Computed values

When Al replacing In (site 4 of 4) in CdIn4P4S (space group R3m) (1 in every 16 substituted) is calculated with HSE06, the computed widest band gap in the vicinity of the Fermi level is 1.386 eV and the computed energy of the lowest unoccupied state relative to the highest occupied state is 1.386 eV.

We ran r2SCAN on a neutral Rh-on-Bi antisite in RhBiS2 (space group R-3m) (28-atom cell) and found that its density of states within about 0.4 eV of the Fermi energy is 0.203 states/eV per atom.

We ran vdW-DF on Zn replacing In (site 2 of 3) in In5GaN6 (space group P2) (1 in every 10 substituted) (remark: doubtful: it includes the strain energy of another functional's geometry) and found that its substitution energy is 0.8 eV.

We ran PBEsol on ScAlGe (space group C2/m) and found that its lowest q = 0 optical phonon frequency ν_opt (minus sign if imaginary) is 115.7 1/cm.

When the (11-20) facet of CaLa2ZrO6 (space group R-3) (8.9 Å thick) is calculated with LDA, the computed smallest valence-to-conduction band gap at the same k-point is 3.354 eV.

When a neutral Al monovacancy (site 1 of 3) in Ag3ZnAl6 (space group P-3m1) (pure-element reservoirs, 40-atom supercell) is calculated with PET-OMat-S (machine-learned potential), the defect formation energy is 0.7 eV.

When Se substituting for S in ZrPS (space group C2/m) (1 in 10) is calculated with rMS-RPBEl, the density of states within about 0.4 eV of the Fermi energy is 0.176 states/eV per atom.

When K5Na3O4 (space group Imm2) is calculated with r2SCAN, the volume per atom is 21 Å³ per atom.